Computed values

crystal  symmetry  case  theory  remark  result
NiPd2CuSn4  C2/m  -  DFT-r2SCAN  -  density of states within about 0.2 eV of the Fermi level 0.443 states/eV per atom
W-Co-Pt-Ni compound W2Co3PtNi2  Pmm2  -  DFT-PBEsol  -  density of states within about 0.2 eV of the Fermi level 0.795 states/eV per atom
Au2In4Sn  I4mm  -1.2% uniaxial strain along [001]  DFT-r2SCAN  -  density of states within about 0.2 eV of the Fermi level 0.417 states/eV per atom; energy relative to the unstrained cell 0.538 meV/atom; uniaxial stress, positive in tension -0.519 GPa
Nb-Pd compound NbPd2  Immm  +2.4% biaxial strain in the (001) plane  rMS-RPBEl  -  density of states within about 0.2 eV of the Fermi level 0.648 states/eV per atom; mean Fermi velocity 5.164 10⁵ m/s
Li-Cu compound Li7Cu  Cmmm  -  r2SCAN-L  doubtful  density of states within about 0.2 eV of the Fermi level 0.381 states/eV per atom
Ag2Ca3N2Rh2Sr  Fmmm  -  DFT-r2SCAN  -  density of states within about 0.2 eV of the Fermi level 0.376 states/eV per atom; shear modulus (Hill average) 40.09 GPa; Young's modulus (Hill average) 102.6 GPa; Poisson's ratio (Hill average) 0.280; longitudinal speed of sound in a polycrystal 4.889 km/s; transverse speed of sound in a polycrystal 2.704 km/s
B2Hf3N  P-3m1  -2.4% uniaxial strain along [0001]  DFT-r2SCAN  -  density of states within about 0.2 eV of the Fermi level 0.242 states/eV per atom; energy relative to the unstrained cell 6.926 meV/atom; uniaxial stress, positive in tension -6.972 GPa
Pd-Ni-Sn compound Pd2NiSn4  R-3m  -  HISS  -  density of states within about 0.2 eV of the Fermi level 0.269 states/eV per atom
Ru-Co compound RuCo3  P-6m2  -  HSE12s  -  density of states within about 0.2 eV of the Fermi level 0.508 states/eV per atom; spin polarisation near the Fermi level -55.30 %; largest spin moment on one atom 2.306 μB
C2GaNb4Sb  P-6m2  at 3 GPa  TM  -  density of states within about 0.2 eV of the Fermi level 0.353 states/eV per atom
B2N4PSb3  I-4m2  -  DFT-r2SCAN  -  density of states within about 0.2 eV of the Fermi level 0.291 states/eV per atom
CsCl-type scandium phosphide  -  -  DFT-HSE06  -  density of states within about 0.2 eV of the Fermi level 0.288 states/eV per atom
Lu2TeS  R-3m  -  DFT (LDA)  -  density of states within about 0.2 eV of the Fermi level 0.343 states/eV per atom; mean Fermi velocity 3.989 10⁵ m/s
CoIrAgCu  Pmm2  -  r2SCAN+rVV10  -  density of states within about 0.2 eV of the Fermi level 0.617 states/eV per atom; mean Fermi velocity 4.516 10⁵ m/s; spin polarisation near the Fermi level -23.86 %; largest spin moment on one atom 2.083 μB
W-Pt-Zn compound WPt6Zn  P4/mmm  -  DFT-PBEsol  -  density of states within about 0.2 eV of the Fermi level 0.518 states/eV per atom
BC2Sc2  I4/mmm  +1.5% biaxial strain in the (001) plane  DFT (LDA)  -  density of states within about 0.2 eV of the Fermi level 0.373 states/eV per atom; energy relative to the unstrained cell 6.209 meV/atom; mean in-plane stress, positive in tension 5.655 GPa
Br2Cl4CsOsRb  I-4m2  -  MS-PBEl  -  density of states within about 0.2 eV of the Fermi level 0.612 states/eV per atom; spin polarisation near the Fermi level -100 %; largest spin moment on one atom 1.475 μB
Ba-Ag-In-Pb compound Ba2Ag4InPb3  P-4m2  -  DFT-PBEsol  -  density of states within about 0.2 eV of the Fermi level 0.516 states/eV per atom
platinum tungsten sulfide PtWS4  R-3m  on the lattice of PtWSe4  DFT-HSE06  -  density of states within about 0.2 eV of the Fermi level 0.177 states/eV per atom
C15 Co2Zr  Fd-3m  +0.5% biaxial strain in the (001) plane  DFT (LDA)  -  density of states within about 0.2 eV of the Fermi level 1.272 states/eV per atom
TaNbRu2Cu4  Pmm2  +1% uniaxial strain along [001]  DFT-PBEsol  -  density of states within about 0.2 eV of the Fermi level 0.678 states/eV per atom; energy relative to the unstrained cell 0.519 meV/atom; uniaxial stress, positive in tension 1.185 GPa
Fe-Co-Pt-Ni compound FeCoPt2Ni2  P-6m2  at 4 GPa  DFT-r2SCAN  -  density of states within about 0.2 eV of the Fermi level 0.645 states/eV per atom; spin polarisation near the Fermi level -57.11 %; largest spin moment on one atom 3.207 μB
L12 NbRu3  Pm-3m  -  DFT-PBEsol  -  density of states within about 0.2 eV of the Fermi level 1.107 states/eV per atom; mean Fermi velocity 4.841 10⁵ m/s
tantalum boride Ta3B4  Immm  +2.4% biaxial strain in the (001) plane  SCAN  -  density of states within about 0.2 eV of the Fermi level 0.273 states/eV per atom